Crystal & Case & Functional & Remark & Result \\
\hline
vacuum-separated ZrO$_2$ ($\bar{1}$01) slab containing 8 cation layers and constructed from the monoclinic structure (space group P21/c) & under -1.5% biaxial strain, clean surfaces & r2SCAN+rVV10 & not checked against measurements & average bond length d$_{avg}$ in cation layer 1 from the surface (mean of both sides of the slab) 2.090 Å; average bond length d$_{avg}$ in cation layer 2 from the surface (mean of both sides of the slab) 2.138 Å; average bond length d$_{avg}$ in cation layer 3 from the surface (mean of both sides of the slab) 2.139 Å; average bond length d$_{avg}$ in cation layer 4 from the surface (mean of both sides of the slab) 2.136 Å \\
substrate-free Hf$_{0.5}$Zr$_{0.5}$O$_2$ film 6 cation layers thick, cut parallel to the (110) plane of the tetragonal P42/nmc crystal & Miller indices referred to a 3.6 × 3.6 × 5.2 Å cell, alternating Hf and Zr planes, 2 HCl adsorbed per 26 Å² cell on each surface & r2SCAN+rVV10 & not checked against measurements; it may have no barrier to the lower form; only metastable & average bond length d$_{avg}$ in cation layer 1 from the surface (mean of both sides of the slab) 2.197 Å; average bond length d$_{avg}$ in cation layer 2 from the surface (mean of both sides of the slab) 2.155 Å; average bond length d$_{avg}$ in cation layer 3 from the surface (mean of both sides of the slab) 2.148 Å \\
vacuum-separated HfO$_2$ (010) slab containing 6 cation layers and constructed from the monoclinic structure (space group P21/c) & in-plane lattice constants optimized, areas taken before relaxation, unpassivated & r2SCAN+rVV10 & not checked against measurements & average bond length d$_{avg}$ in cation layer 1 from the surface (mean of both sides of the slab) 2.069 Å; average bond length d$_{avg}$ in cation layer 2 from the surface (mean of both sides of the slab) 2.120 Å; average bond length d$_{avg}$ in cation layer 3 from the surface (mean of both sides of the slab) 2.114 Å \\